Within HSE, In2GaAl3N6 in Pm is found to have a calculated maximum gap around the Fermi energy of 2.572 eV and a calculated ε(lowest unoccupied) − ε(highest occupied) of 2.572 eV.
The (11-20) surface of ZnGa4As4S in R3m (7.9 Å film) was studied in r2SCAN+D3(BJ)-ATM, where its surface formation energy equals 0.78 J/m^2.
The (110) surface of tetragonal MgInSnBi in P4mm (9.7 Å thick layer) was studied in DFT-LDA (remark: doubtful), where its near-Fermi-level density of states (DOS, window half-width ≈ 0.2 eV) equals 0.415 states/eV per atom.
monoclinic InGeTe3 in P2_1/m was studied in WC, where its calculated Eg equals 0.00 eV.
Within GAM, neutral Hf on the Sc site in trigonal Ba3Sc2HfO9 in P-3m1 (periodic cell with 30 atoms) is found to have a near-Fermi-level density of states (DOS, window half-width ≈ 0.4 eV) of 0.742 states/eV per atom.
Within r2SCAN+rVV10, a neutral vacant Sc site (site 1 of 3) in monoclinic Sc3ZrO6 in P2_1/m (periodic cell with 40 atoms) is found to have a near-Fermi-level density of states (DOS, window half-width ≈ 0.4 eV) of 0.056 states/eV per atom.
Within vdW-DF-C09, Zn incorporated on the Ag sublattice in tetragonal LiAgGa2S4 in I-4 (1 out of 4) is found to have a calculated maximum gap around the Fermi energy of 1.785 eV and a calculated ε(lowest unoccupied) − ε(highest occupied) of 0.000 eV.
Within GGA-PBEsol, Pt substituting for Ni in ZrNiCuZn in F-43m (1 in 8) is found to have a substitution energy of -0.89 eV.
A (10-11) slab of AlB2 (approximately 10 Å thick) was studied in r²SCAN, where its near-Fermi-level density of states (DOS, window half-width ≈ 0.2 eV) equals 0.085 states/eV per atom.
Within optB88-vdW, a neutral vacant S site (site 3 of 3) in triclinic W3MoS3Te5 in P1 (periodic cell with 24 atoms) is found to have a calculated ε(lowest unoccupied) − ε(highest occupied) of 0.177 eV.
Within HSE, a neutral Ag vacancy in Sc2PdAg in Fm-3m (32-atom cell) is found to have a near-Fermi-level density of states (DOS, window half-width ≈ 0.4 eV) of 0.586 states/eV per atom.
S incorporated on the Se sublattice (next to 3 Ba and 3 La) in trigonal BaLa2Se3 in P-3m1 (1 out of 12) was studied in AM05, where its near-Fermi-level density of states (DOS, window half-width ≈ 0.4 eV) equals 0.457 states/eV per atom.
trigonal Ni2AuIn2 in P3m1 was studied in r2SCAN+rVV10, where its near-Fermi-level density of states (DOS, window half-width ≈ 0.4 eV) equals 0.531 states/eV per atom.
A neutral vacant Ge site (site 6 of 6) in trigonal Ge6SSe3Te2 in P3m1 (periodic cell with 36 atoms) was studied in r²SCAN, where its average nearest-neighbor outward relaxation at the defect site equals -0.001 Å and its greatest distance moved by any host atom equals 0.378 Å.
Within r2SCAN+rVV10, orthorhombic Ta6W5Al in Immm is found to have a volume of 16.7 Å³ per atom.
The (100) surface of orthorhombic Fe3Ir in Pmmn (6.0 Å thick layer) was studied in HISS (remark: doubtful), where its near-Fermi-level density of states (DOS, window half-width ≈ 0.2 eV) equals 0.317 states/eV per atom.